Calculated properties

r²SCAN-D4//ωB97X-D3(BJ) gives the process SiH2(NSi2H6)(g) + e⁻ → SiH2(g) + NSi2H6⁺(g, rearranged) + 2e⁻ (remark: not checked against measurements) a thermodynamic energy threshold E_thr at 0 K of 9.85 eV.

r²SCAN on r²SCAN+rVV10 geometries predicts that a surface Mo atom (bonded to 10 Mo, and to O of the adsorbate; 0.1 Å above the adsorbate-free surface's top heavy atom; one of 3 alike) beside reacted MoO2Cl2 (split into ClMo (on Mo), 2 × O (on Mo) and Cl (on Mo)) on bare Mo(110) (coverage 0.89 per nm²) (remark: other products may be lower) has a Q_Bader of Mo (ground state) of 0.26 e, a net Bader charge of the core-ionized molybdenum atom, core-hole charge included of -0.17 e and a highest minus lowest initial-state Mo 3d5/2 core-level shift (CLS) among like atoms of 0.22 eV.

scalar-relativistic r²SCAN predicts that an isolated pair of neutral Li and Mn atoms (lowest electronic state found) has an energy of the HOMO with the atoms 0.07 Å apart of -3.99 eV, an energy of the HOMO with the atoms 0.1 Å apart of -3.08 eV, an energy of the HOMO with the atoms 0.125 Å apart of -2.52 eV, an energy of the HOMO with the atoms 0.15 Å apart of -4.91 eV, an energy of the HOMO with the atoms 0.2 Å apart of -4.90 eV and an energy of the HOMO with the atoms 0.25 Å apart of -4.90 eV.

transition-state theory on rev-vdW-DF2//r²SCAN+rVV10 gives trimethylaluminium adsorbed on Cu2O(100) model of the Cu native oxide, with 5.6 bridging OH sites per nm² (10 Pa gas pressure, 1.43 nm² cell) (remark: not checked against measurements) a log10(equilibrium coverage) of the molecularly adsorbed species at 250 °C, as a fraction of sites and with reactions neglected of -3.3.

r²SCAN with semicore states predicts that a Ga atom (bonded to 4 O at 1.84 to 1.87 Å) (the higher in coupling of 2 such) in low-density amorphous InGaZnO4 (5.53 g/cm³) (undefected host, quenched structure no. 4) (remark: such values missed their lab check; a learned potential made the glass; the sign means little, as η is near 1) has a C_Q(⁷¹Ga) of -11.5 MHz.

rev-vdW-DF2 predicts that the reaction H2* + Cl* → HCl* + H* on Cu(111) (remark: this method missed its lab check) has an E_a relative to separately adsorbed reactants of 1.03 eV.

ωB97M-V//r²SCAN+rVV10 predicts that the reaction O-H* + Hf(NMe2)4 → O-Hf(NMe2)3* + HNMe2 (first ligand exchange) on hydroxylated m-HfO2(001) (7.6 bridging OH nm⁻²) (lateral cell area of 1.06 nm²) (remark: not checked against measurements) has an adsorption energy of the reactant before it reacts (negative values mean binding) of -2.74 eV, a ΔE_rxn from the separated reactants to the separated products of -2.60 eV, an overall reaction energy at the best site found, separated reactants to separated products of -3.16 eV, an E_rxn with the gaseous product still adsorbed, relative to the separated reactants of -2.90 eV and an energy required to desorb the gaseous product of 0.31 eV.

PBE0-D3(BJ) gives the gas-phase reaction NbCl4(OSiMe3) → NbCl4 + OSiMe3 (remark: not checked against measurements) a bond dissociation enthalpy at 298 K of 382.6 kJ/mol and a reaction entropy at 298 K and 1 bar of 187 J/(mol K).

ωB97M-V//PBE0-D3(BJ) gives the gas-phase reaction Fe(acac)3 + NH3 → Fe(NH2)(acac)2 + Hacac (acac: acetylacetonato) (remark: not checked against measurements; the saddle lies below the separated products; a ground state's spin is unsure; a lower saddle may have been missed; the barrier from the reactants' complex may be much higher) a one-step activation enthalpy at 298 K relative to the separated reactants of 81.2 kJ/mol, a ΔG‡ (298 K, 1 bar), one step, relative to separated reactants of 126 kJ/mol, a ΔG‡ (500 K, 1 bar), one step, relative to separated reactants of 158 kJ/mol and a ΔG‡ (700 K, 1 bar), one step, relative to separated reactants of 189 kJ/mol.

rev-vdW-DF2//r²SCAN+rVV10 gives Cl2 adsorbate on a clean GaN(10-10) substrate (coverage 1.01 per nm², reacted: split into Cl (on N) and Cl (on Ga), 1 Cl-Cl bond opened) (remark: not checked against measurements; other products may be lower) an adsorption energy of the reacted state relative to the gas-phase molecule (negative if exothermic) of -2.93 eV.

hybrid DFT (HSE06) predicts that orthorhombic YPb2 (Cmcm, orthorhombic) (r2SCAN cell and atomic positions, with b > a > c) has a ballistic conductance per unit area across the (111) plane of 0.514 ×10¹⁵ S/m².

LAK on r²SCAN geometries predicts that an In atom (bonded to 6 O; 3.70 Å from the defect) at an O vacancy holding one H (charge -1; as H on metal; the missing O was bonded to 2 In and 1 Ga; nearest metals Ga at 1.7 Å, In at 2.1 Å, Zn at 2.7 Å, In at 3.4 Å and Zn at 3.5 Å) in amorphous In-Ga-Zn-O (In:Ga:Zn = 4:2:3) (remark: such values missed their lab check, which had only other elements; a learned potential made the glass; it may ionize in a larger cell; metals trap two of the electrons, and in HSE06 such forms are almost never as stable as charge +1; includes a lasting rearrangement of the glass) has a nuclear quadrupole interaction constant C_Q(¹¹⁵In) of -159 MHz.

PBEsol on HSE06 geometries predicts that the O(C)–P(Si) center in 4H-SiC (4H polytype, charge +2, spin 1/2, on the hexagonal site of C and the quasi-cubic site of Si, about Cs symmetry, nucleus: O with 3 Si at 1.84 Å, part of the defect, 2.62 Å from the atom with the most spin) has a ¹⁷O A_iso of -95.7 MHz, an electron–nuclear dipolar coupling constant T for ¹⁷O (A∥ = A_iso + 2T) of -8.98 MHz, a ¹⁷O C_Q of 5.72 MHz and a N↑ − N↓ in the atom's Voronoi cell of 0.083 electrons.

scalar-relativistic CCSD(T) gives a single gas-phase pair of neutral Mo and Os atoms (lowest-lying state found, unrestricted orbitals) (remark: unlike r2SCAN's) a difference between the numbers of majority- and minority-spin electrons at 0.6 Å of 2 and a difference between the numbers of majority- and minority-spin electrons at 1.2 Å of 2.

ωB97M-V//ωB97X-D3(BJ) gives the gas-phase dissociation C2H3F⁺ → CH2=CF⁺ + H (parent molecule: fluoroethylene) (remark: not checked against measurements) a 0 K dissociation energy of 3.35 eV.

r²SCAN+rVV10 predicts that bis(cyclopentadienyl)cobalt adsorbed on a full inhibitor layer of bis(dimethylamino)dimethylsilane (bound by SiMe2(NMe2)2 → SiC6H17N2* + ½ H2; 0.7 per nm²) on Co (0001), bare (slab cell with a surface area of 1.47 nm²) has a minimum H(molecule)–Co(surface) distance of 2.73 angstrom, an elevation of the precursor's Co above the highest non-hydrogen atom of the undisturbed layer of 0.0 angstrom and a net molecular charge in the adsorbed state (Bader partitioning) of 0.34 e.

CCSD(T)//ωB97X-D3(BJ) predicts that the gas-phase reaction Al(CH3CH(CH3)O)(CH3)2 + B(OH)(OSiH3)2 → Al(OB(OSiH3)2)(CH3)2 + CH3CH(CH3)OH (second reactant: a molecular model of boron's hydroxyl; surface modeled: silica) (remark: not checked against measurements; the pair has a much lower bound form, so the molecule may stay on the site instead; the new group bends back onto the metal, which a surface may not allow) has a 298 K reaction enthalpy of -11.2 kJ/mol.

r²SCAN+rVV10 predicts that the reaction NH3(g) → N(surface) + 3/2 H2(g) on Ir(111) surface carrying 3.9 adsorbed nitrogen atoms per nm², with no termination before adsorption (A = 0.76 nm² per surface cell) (remark: this method missed its lab check) has a mean ΔE_rxn from zero up to this coverage of 0.75 eV.

HSE06-D3(BJ)//r²SCAN+rVV10 predicts that the etch step (*Ge)(*GeH)(*Si)SiH + HF(g) → (*Ge)(*GeH)(*Si)SiF + H2(g) (HF replacing H) on Si0.5Ge0.5(100) (2×1) reconstruction with one H on each atom of the dimers (site with one Si atom initially bonded to one H (1.49 Å), one Si (2.36 Å) and two Ge (2.40, 2.45 Å), 1.22 nm² surface cell) (remark: not checked against measurements; one random arrangement of the alloy) has a ΔE_ads before reaction (negative if bound) of -0.19 eV, a ΔE_rxn (separated reactants → separated products) of -0.86 eV, an energy change from the separated reactants to the products as adsorbed, desorption not included of -0.93 eV and an E_des(product) of 0.07 eV.

transition-state theory on r²SCAN+rVV10 predicts that the reaction [O]* + Mo(CO)6 → [O]Mo(CO)5* + CO at a full inhibitor layer of CF3COOH (bound by CF3COOH → C2OF3* + O* + ½ H2; 3.4 per nm²), less one molecule per cell, on bare W(110) (1.48 nm² cell, gas at 10 Pa) (remark: not checked against measurements; an upper limit; with estimated vibrations) has a log10 of the reactive sticking coefficient at 250 °C of 0.0.

rev-vdW-DF2 gives AlMe2(OiPr) adsorbed on bare Ni(111) (coverage 1.20 per nm², reacted: split into AlC4H10O (on Ni) and CH3 (on Ni), 1 Al-C bond opened) (remark: the same calculation in r2SCAN+rVV10 missed its lab check; counts from the monomer, though the vapour can be largely dimers; other products may be lower) an adsorption energy of the reacted state relative to the gas-phase molecule (negative if exothermic) of -2.20 eV.

rev-vdW-DF2 on r²SCAN+rVV10 geometries gives the reaction Si-O + H2 → Si-H + H-O of one molecule with one Si-O bond in FSG (SiOF) with 7 at.% F (modeled as Si36F8O68) (for one 1.62 Å bond between the attacked Si (bound to 1 F, 3 O) and the leaving O (bound to 2 Si, bond angle 135°), selected for a low-energy transition state) (remark: the same calculation in r2SCAN+rVV10 missed its lab check on reaction energies; the glass is a bond-switching model) a reaction energy relative to the gas-phase molecule and the pristine glass (negative = exothermic) of 0.75 eV.

ωB97M-V//r²SCAN+rVV10 gives PCl3 adsorbed on dimerized Si(100)-(2×1) surface saturated with one Cl atom per dimer atom (slab cell with a surface area of 1.18 nm²) (remark: not checked against measurements) an adsorption energy of the intact molecule, negative when bound of -0.34 eV.

HISS predicts that Sb(Si) in beta-Si3N4 (P63/m, hexagonal) (total magnetic moment 1 μB for q = 0 and 0 μB for q = -1, metastable configuration at q = 0) (remark: it has rearranged away from the named sites; one charge is never the lowest (negative U); such values missed their lab check) has an emission linewidth at 0 K for electron capture by the 0 charge state of 0.70 eV and a luminescence band width at 0 K for capture of a hole by the defect with charge -1 of 0.68 eV.

PBE0-D3(BJ)/SMD//B3LYP-D4 gives the cleavage of the Ge–Si bond by HF in water for the GeF3-SiH3 cluster model of SiGe (3 additional explicit water molecules, 1 M etchant, associative mechanism) (remark: this method missed its lab check) a complexation free energy at 25 °C (reactant complex minus separated reactants) of 22.2 kJ/mol, a relative Gibbs energy of TS1 (Ge-F bond forming and H transfer, 25 °C, separated reactants taken as zero) of 23.3 kJ/mol, a free energy of the adduct intermediate relative to the isolated reactants at 25 °C of 10.7 kJ/mol, a Gibbs energy of the second transition state relative to the separated reactants (Ge-O forms, Ge-Si breaks and H transfer, 25 °C) of 180.3 kJ/mol and a relative free energy of the product complex (PC) at 25 °C, with the sum of the isolated reactants set to zero of 2.8 kJ/mol.

hybrid DFT (HSE06) gives O_i near the a-Al2O3/a-InGa3Zn2O8 interface (0.9 Å into the amorphous InGa3Zn2O8 from interface 2, bonded to 1 Al + 1 In + 1 O at charge +2, bonded to 1 Ga + 1 In + 1 Zn at charge -2) (remark: one site in one model) a M_tot (spin) for charge state 0 of 0.00 Bohr magnetons, an O–O bond length, the shortest bond of the O atom, in charge state 0 of 1.474 angstrom and an IAO charge of the O atom, charge state 0 of -0.44 e.

ωB97X-D3(BJ) predicts that the gas-phase reaction Si(OCH3)3(CH2CH2CH3) + Si(OH)3(Si(OH)3) → Si(OCH3)2(Si(OH)3)(CH2CH2CH3) + Si(OH)3(OCH3) (second reactant: a molecular model of an oxygen vacancy, which is an Si-Si bond; surface modeled: silica) has a Si-Si distance (new bond in the first product) of 2.33 Å, a Si-Si Mayer bond order (new bond in the first product) of 0.90, a q_Hirshfeld(Si) at the reaction site in the first product of 0.37 e, a Si–O internuclear separation for the new bond in the second-listed product of 1.63 angstrom, a Mayer bond order between the newly bonded Si and O atoms in the second product of 1.20 and a q_Hirshfeld(Si) in product 2 of 0.56 e.

DFT (PBEsol) predicts that La,Ce-codoped polar orthorhombic (Pca2_1) Hf0.5Zr0.5O2 with La on 6.25% and Ce on 3.12% of the cation sites and compensating vacancies on 1.56% of the O sites (0 GPa, Zr15Hf14La2CeO63 quasirandom supercell, single configuration, single domain, 1-axis on the long axis, 3-axis on the polarization vector as defined from cubic fluorite) (remark: not checked against measurements) has an elastic constant C11 of 337 GPa, an elastic constant C22 of 354 GPa, an elastic constant C33 of 359 GPa, an elastic constant C23 of 126 GPa, an elastic constant C13 of 116 GPa and an elastic constant C12 of 136 GPa.

scalar-relativistic r²SCAN gives a single gas-phase pair of neutral Mn and Ir atoms (projectile: Ir, target: Mn at rest, energy: lab frame, scattering: classical, potential: repulsive part, state: lowest found) (remark: not checked against measurements) a nuclear stopping cross section at 450 eV of 622 eV Å², a nuclear stopping cross section at 1350 eV of 1240 eV Å², a nuclear stopping cross section at 4499 eV of 2420 eV Å² and a nuclear stopping cross section at 13496 eV of 4040 eV Å².

r²SCAN-D4/SMD//B3LYP-D4 gives Si–Br bond rupture in liquid water by H2O attack on SiH(SiH3)2–Br (a model cluster for halogen-etched Si) (pure water, 3 explicit water molecules added, via the associative pathway) (remark: this method missed its lab check) a complexation free energy at 25 °C (reactant complex minus separated reactants) of 19.7 kJ/mol, a free energy of the adduct intermediate relative to the isolated reactants at 25 °C of 9.8 kJ/mol, a free-energy change from the separated reactants to the second transition state (Si–Br bond scission accompanied by hydrogen transfer) at 25 °C of 5.8 kJ/mol and a relative free energy of the product complex (PC) at 25 °C, with the sum of the isolated reactants set to zero of -13.7 kJ/mol.

RPBE gives the [1-10] asymmetric tilt boundary Σ9 (111)/(-1-15) in fcc-Au (remark: not checked against measurements; the work of separation may be too high; may depend on the cell's size) an ideal work of separation of 0.96 J/m².

ωB97M-V//ωB97X-D3(BJ) gives the reaction GaH3(AsH3)(g) + e⁻ → GaH2(AsH3)⁺(g) + H(g) + 2e⁻ (remark: not checked against measurements) a thermodynamic energy threshold E_thr at 0 K of 9.37 eV.